Q: What does r²SCAN give for Bi diffusion via vacancies in hexagonal vanadium aluminum carbide (V<sub>2</sub>AlC) [P6<sub>3</sub>/mmc] (occupying the Al lattice site, associated with a missing Al atom)?
A: The magnetic moment of Bi (at the transition state) is 0 μB, the relaxation volume (at the transition state) is 8.2 Å³, the shortest Bi-V distance (at the transition state) is 2.74 Å and the shortest Bi-Al distance (at the transition state) is 2.77 Å.